Computed values

Within DD-r2SCAN, N on P's site next to Si on Ga's site in zinc-blende GaP (F-43m) (in its lowest form at each charge) (remark: not checked against measurements) is found to have an elastic dipole P at charge 0, with Pij = P δij (positive for expansion of the host) of -13.4 eV.
Within DFT-PBEsol, interstitial carbon in face-centered cubic gold (at the energy minimum of the migration path) (remark: this method missed its lab check) is found to have a principal value of the isotropic elastic dipole tensor, P (positive = expansive) of 13.6 eV.
The phosphorus–antimony complex (P_Ge–Sb_Ge) in diamond-cubic germanium (lowest-energy configuration for each charge state) was studied in DFT-HSE06 (remark: the pair may not be bound), where its diagonal component of the isotropic elastic dipole tensor, P11 = P22 = P33 (charge state +2, EF at VBM, positive for lattice expansion) equals 4.7 eV.